Computed values

| Compound | Case | Method | Remark | Result |
|---|---|---|---|---|
| the reaction TaH3(NH3)Cp2* → TaH2(NH3)Cp2* + H* on N-terminated ε-TaN(10-11) | - | harmonic transition-state theory on rev-vdW-DF2 | this method missed its lab check on barriers; an adsorbate's ring lies on the surface, and has nearly left its metal; a lower path, on which other bonds change too, may exist | decadic logarithm of the forward rate coefficient in s⁻¹ at 200 °C 9.1; decadic logarithm of the forward rate coefficient in s⁻¹ at 300 °C 9.8; decadic logarithm of the forward rate coefficient in s⁻¹ at 400 °C 10.3; log10 of the backward rate constant in site⁻¹ s⁻¹ at 300 °C and unit coverages -3.3 |
| CH3CH(CH3)NCH* → CH3C(CH3)NCH* + H* on the Al-terminated NiAl(100) surface | - | harmonic transition-state theory on optB88-vdW//rev-vdW-DF2 | the same calculation in rev-vdW-DF2 missed its lab check on barriers | decadic logarithm of the forward rate coefficient in s⁻¹ at 200 °C 3.0; decadic logarithm of the forward rate coefficient in s⁻¹ at 300 °C 4.8; decadic logarithm of the forward rate coefficient in s⁻¹ at 400 °C 6.0; log10 of the backward rate constant in site⁻¹ s⁻¹ at 300 °C and unit coverages 7.4 |
| the reaction SiH2I2* → SiHI2* + H* on Si-terminated NbSi2(10-12) precovered with 7.8 CH3 per nm² | 1.53 nm² cell | harmonic transition-state theory on rev-vdW-DF2 | this method missed its lab check on clean surfaces' barriers; the surface itself rearranges; an adsorbed state may be short-lived; it may split as it lands; the layer rearranges into a higher form than its reference, and a lower one may exist; may include a further rebuilding of the surface | decadic logarithm of the forward rate coefficient in s⁻¹ at 200 °C 1.8; decadic logarithm of the forward rate coefficient in s⁻¹ at 300 °C 3.7; decadic logarithm of the forward rate coefficient in s⁻¹ at 400 °C 5.0 |
| decomposition of adsorbed CH2CH to adsorbed CH2 and adsorbed CH on the Ir(100) surface | - | harmonic transition-state theory on optB88-vdW//rev-vdW-DF2 | the same calculation in rev-vdW-DF2 missed its lab check on barriers | decadic logarithm of the forward rate coefficient in s⁻¹ at 200 °C 4.2; decadic logarithm of the forward rate coefficient in s⁻¹ at 300 °C 5.7; decadic logarithm of the forward rate coefficient in s⁻¹ at 400 °C 6.8; log10 of the backward rate constant in site⁻¹ s⁻¹ at 300 °C and unit coverages 1.9 |
| the reaction Co(iPr-dad)2* → Co(iPr-dad)* + iPr-dad* on Si-terminated CoSi2(111) precovered with 6.1 H per nm² | 1.49 nm² cell, iPr-dad: 1,4-diisopropyl-1,4-diazabutadiene | harmonic transition-state theory on r²SCAN+rVV10//rev-vdW-DF2 | the same calculation in rev-vdW-DF2 missed its lab check on clean surfaces' barriers; a structure isn't fully relaxed; may be too fast, as any rise to the separated fragments isn't counted | decadic logarithm of the forward rate coefficient in s⁻¹ at 200 °C -1.7; decadic logarithm of the forward rate coefficient in s⁻¹ at 300 °C 0.7; decadic logarithm of the forward rate coefficient in s⁻¹ at 400 °C 2.5 |
| reaction AlCpCl* → AlCl* + (Cp)* on Al-terminated Ni2Al3(10-11) | - | harmonic transition-state theory on optB88-vdW//rev-vdW-DF2 | the same calculation in rev-vdW-DF2 missed its lab check on barriers; the saddle has no imaginary mode on a rigid slab | decadic logarithm of the forward rate coefficient in s⁻¹ at 200 °C 8.0; decadic logarithm of the forward rate coefficient in s⁻¹ at 300 °C 9.1; decadic logarithm of the forward rate coefficient in s⁻¹ at 400 °C 9.8; log10 of the backward rate constant in site⁻¹ s⁻¹ at 300 °C and unit coverages 3.0 |
| the reaction Rh(CH2CHCHCH)* → Rh* + CH2CHCHCH* on Rh(100) | - | harmonic transition-state theory on RPBE//rev-vdW-DF2 | - | decadic logarithm of the forward rate coefficient in s⁻¹ at 200 °C 7.7; decadic logarithm of the forward rate coefficient in s⁻¹ at 300 °C 8.5; decadic logarithm of the forward rate coefficient in s⁻¹ at 400 °C 9.1; log10 of the backward rate constant in site⁻¹ s⁻¹ at 300 °C and unit coverages 8.9 |
| SiH3Cl* → SiH2Cl* + H* on the Si-terminated tetragonal MoSi2(112) surface with 9.7 CO/nm² preadsorbed | slab area 1.24 × 10⁻¹⁴ cm² per cell | harmonic transition-state theory on r²SCAN+rVV10//rev-vdW-DF2 | the same calculation in rev-vdW-DF2 missed its lab check on clean surfaces' barriers; the surface itself rearranges; the layer rearranges into a lower form than its reference; an adsorbed state may be short-lived; the layer has a lower arrangement that the search missed; counts from the reactant's rearranged layer; the top may be too high, as its layer is in a higher form than the reactant's; may include a further rebuilding of the surface | decadic logarithm of the forward rate coefficient in s⁻¹ at 200 °C -12.0; decadic logarithm of the forward rate coefficient in s⁻¹ at 300 °C -7.9; decadic logarithm of the forward rate coefficient in s⁻¹ at 400 °C -4.9 |
| H2O* dissociation to OH* + H* on CH3/Ru(0001) with 6.9 CH3 species/nm² | slab area 1.02 × 10⁻¹⁴ cm² per cell | harmonic transition-state theory on optB88-vdW//rev-vdW-DF2 | the same calculation in rev-vdW-DF2 missed its lab check on clean surfaces' barriers | decadic logarithm of the forward rate coefficient in s⁻¹ at 200 °C 8.2; decadic logarithm of the forward rate coefficient in s⁻¹ at 300 °C 8.9; decadic logarithm of the forward rate coefficient in s⁻¹ at 400 °C 9.5; log10 of the backward rate constant in site⁻¹ s⁻¹ at 300 °C and unit coverages 6.5 |
| reaction SiCH3* + H* → CH4* + Si* on Ni/Si-terminated NiSi(010) (axes b < a < c) | - | harmonic transition-state theory on optB88-vdW//rev-vdW-DF2 | the same calculation in rev-vdW-DF2 missed its lab check on barriers | log10 of the forward reaction rate per site in s⁻¹ at unit coverages and 200 °C -8.5; log10 of the forward reaction rate per site in s⁻¹ at unit coverages and 300 °C -4.7; log10 of the forward reaction rate per site in s⁻¹ at unit coverages and 400 °C -2.1; log10 of the backward rate constant in site⁻¹ s⁻¹ at 300 °C and unit coverages -1.5 |
| process Mo(NH3)Br(a) → Mo(HBr)(NH2)(a) on a β-Mo2N(001) slab terminated by Mo/N | - | harmonic transition-state theory on RPBE//rev-vdW-DF2 | the path's real top is probably higher; only an estimate, as no saddle converged | decadic logarithm of the forward rate coefficient in s⁻¹ at 200 °C -13.5; decadic logarithm of the forward rate coefficient in s⁻¹ at 300 °C -8.7; decadic logarithm of the forward rate coefficient in s⁻¹ at 400 °C -5.3; lg(k_rev/s⁻¹) at 300 °C 4.8 |
| surface reaction Al(C2H5)3* + ZrCl4* → Al(C2H5)3Cl* + ZrCl3* on an Al-terminated (110) slab of D0_23 ZrAl3 | - | harmonic transition-state theory on optB88-vdW//rev-vdW-DF2 | the same calculation in rev-vdW-DF2 missed its lab check on barriers; further bonds break past the saddle | log10 of the forward reaction rate per site in s⁻¹ at unit coverages and 200 °C -1.1; log10 of the forward reaction rate per site in s⁻¹ at unit coverages and 300 °C 1.4; log10 of the forward reaction rate per site in s⁻¹ at unit coverages and 400 °C 3.2; log10 of the backward rate constant in site⁻¹ s⁻¹ at 300 °C and unit coverages 6.8 |